formula; symmetry; functional; remark; magnetic moment per atom [μB per atom]
NaLiSn2N2; No. 6; r²SCAN+rVV10; -; 0.00
RaLa24As23; No. 97; r²SCAN+rVV10; -; 0.00
GaRhTeO6; No. 102; r²SCAN; -; 0.00
Rh2O3; Ia-3; r²SCAN; -; 0.00
Lu6Hf2WC8; No. 162; r²SCAN; -; 0.05
Sr11CaGdBi11Cu12S36; No. 6; r²SCAN; the magnetic order is undecided; 0.10
GaAl4As5; No. 36; r²SCAN+rVV10; -; 0.00
CdSe; No. 205; r²SCAN+rVV10; -; 0.00
Y2HfO5; No. 15; HSE; -; 0.00
Fe2PdCu; No. 99; r²SCAN; -; 1.56
AlAsO4; No. 14; r²SCAN+rVV10; -; 0.00
TlB4O6; R-3; r²SCAN; -; 0.00
Ca11MoC24; No. 6; r²SCAN; the magnetic order is undecided; 0.06
HfO2; R-3; r²SCAN; -; 0.00
Al; Pm; r²SCAN; -; 0.00
CuMg2ScSe4; Cm; r²SCAN; -; 0.00
Ca16CeSi7O32; No. 6; PBE0; -; 0.00
AgSO4; Pnma; r²SCAN; -; 0.00
MgInAlS4; No. 91; r²SCAN+rVV10; -; 0.00
LaNbC2; No. 62; r²SCAN; -; 0.00
LaTi3VN5; Pmmn; GGA-PBEsol; -; 0.00
SeO2; No. 14; vdW-DF-cx; -; 0.00
La2SnSb2Te3; No. 129; r²SCAN+rVV10; -; 0.00
SbSeBr; Pnma; r²SCAN+D4; -; 0.00
PbO; No. 198; r²SCAN; -; 0.00
Ag2TeCl6; R-3; r²SCAN+rVV10; -; 0.00
KTiO(OH)3; No. 148; HSE; -; 0.00
MnN; F-43m; r²SCAN; -; 0.00
ZrNi4Sb2; No. 136; DFT-LDA; -; 0.00
L-LiTa3O8; -; HSE; -; 0.00
MgMnGa2; No. 123; r²SCAN; the magnetic order is undecided; 0.00
Sr3Al10Si2; No. 12; r²SCAN; -; 0.00